Calculated properties

compound	system	method	remark	vertical charge transition level above the InP VBM (charge -2 → -3) [eV]	E_relax after vertical transition (-2 → -3) [eV]	vertical charge transition level above the InP VBM (charge -3 → -2) [eV]	E_relax after vertical transition (-3 → -2) [eV]	configuration coordinate displacement ΔQ for the -2/-3 transition [amu^½ Å]
vacant In site near the interface of Al2O3 with In-terminated InP(001)	interface 1 (Al2O3 on the upper cation-terminated (001) face of InP), 1.2 Å into InP, bonded to 2 O + 2 P	HSE06	one site in one model; one charge is only metastable; this method missed its lab check	2.02	0.40	1.17	0.45	5.1